Formula	Symmetry	Theory	Incompressibility [GPa]
cubic double perovskite PMW	-	DFT-r2SCAN	147
orthorhombic gadolinium molybdate	-	DFT-r2SCAN	43
GaIn6Mg	P4/mmm, No. 123	DFT-r2SCAN	45
NaZn(OH)3·3H2O	P-1, No. 2	r²SCAN+rVV10	31
ScMg3Au2	Pmc21	DFT-r2SCAN	72
Gd7RuI12	R-3	r²SCAN+rVV10	23
Y3As2Te	P-3m1	r²SCAN+rVV10	78
TiMnCu2S4	I-42m, No. 121	DFT-r2SCAN	78
Zn3CuNi5	P-62m, No. 189	DFT-r2SCAN	175
In4AgCu	I4/mcm, No. 140	DFT-r2SCAN	67
NiCoCaGe2	I-4m2, No. 119	DFT-r2SCAN	94
Ba2GeSe4	P2_1/m, No. 11	r²SCAN+rVV10	31